Compound & Symmetry & System & Theory & Remark & Result \\
\hline
CrSeTe & P3m1, no. 156 & - & r2SCAN+rVV10 & - & min. optical phonon freq. at Γ (imag. as negative) 112.8 cm⁻¹ \\
Pd$_{2}$In$_{3}$ & P$\bar{3}$m1, no. 164 & [0001] axis strained uniaxially by -1.2% & r2SCAN meta-GGA & - & electronic DOS in a window of about ±0.2 eV centered on the Fermi energy 0.283 states/eV per atom; energy relative to the unstrained structure 1.300 meV/atom; longitudinal stress in uniaxial tension (+) or compression (−) -1.469 GPa \\
La$_{2}$Ti$_{2}$SiO$_{9}$ & C2/m, no. 12 & - & HSE06 hybrid DFT & - & mean interatomic distance between silicon and its 4 nearest neighbouring atoms 1.625 Å \\
C15 ZrCo2 & Fd-3m & -1.6% uniaxial strain along [001] & r2SCAN meta-GGA & - & ρ$_{ph}$(300 K) in the ab plane 45.20 uOhm cm; c-axis electron-phonon resistivity at 300 K 46.01 uOhm cm; EPC constant λ 0.557; mean free path of electrons at 300 K 2.055 nm \\
TiGaSi & Cmcm, no. 63 & biaxial ε$_{∥}$ = -2.4%, (001) plane & DFT (PBEsol) & - & cell volume per atom 14.2 A^3/atom \\
Ca2Rh3As & R-3m & -1% biaxial strain in the (0001) plane & r2SCAN meta-GGA & - & electronic DOS in a window of about ±0.2 eV centered on the Fermi energy 0.469 states/eV per atom; energy relative to the unstrained structure 2.442 meV/atom; average in-plane normal stress (+ tensile, − compressive) -2.325 GPa \\
RhCuAg$_{4}$ & Pmmm, no. 47 & - & PBEsol+SOC & - & electronic DOS in a window of about ±0.2 eV centered on the Fermi energy 0.605 states/eV per atom; maximum local spin moment 0.371 μ_B; largest absolute orbital contribution to an atom's magnetic moment 0.098 μ_B \\
WReS$_{3}$Te & P3m1, no. 156 & - & rVV10 & without LO-TO splitting & maximum zone-center phonon frequency (no LO-TO splitting) 405 cm⁻¹ \\